Calculated properties

r²SCAN+rVV10 run on substrate-free HfO2 film 6 cation layers thick, cut parallel to the (-111) plane of the monoclinic P21/c crystal, 2 H2O per face per 44 Å² cell, 2 La_Hf and 1 O vacancy, dopants in the central layers (remark: not checked against measurements) finished: ECN_av(La) = 6.6, average bond length around lanthanum = 2.404 Å, average atoms-in-molecules (AIM) charge on lanthanum = 2.13 e, La–La NN distance = 3.62 Å, shortest La–vacancy distance d(La–V_O) = 1.61 Å, average change in bond vectors far from the dopants = 0.05 Å